Computed values

We ran DFT-r2SCAN on CdTe (cadmium telluride) in P42/mnm, #136 (+1.12% shear strain between [001] and [110]) and found that its direction-averaged hole mass m_h (harmonic mean) is 0.298 m0, its strain energy is 0.146 meV/atom and its stress in shear is 0.116 GPa. In the lab, unstrained CdTe (F-43m) shows a hole mass of 0.63 m_e.
When BeHg3S4 in P-43m (-1.2% biaxial strain in the (001) plane) is calculated with DFT-PBEsol, the direction-averaged hole mass m_h (harmonic mean) is 0.844 m0, the strain energy is 1.463 meV/atom and the average in-plane stress (σ_xx + σ_yy)/2 (tensile > 0) is -0.794 GPa.
We ran WC on Cs2LiCoI6 in P-3m1 (remark: doubtful) and found that its direction-averaged hole mass m_h (harmonic mean) is 3.607 m0.
We ran TASK on Rb2CuRhF6 in Fm-3m, #225 (remark: doubtful) and found that its direction-averaged hole mass m_h (harmonic mean) is 1.515 m0.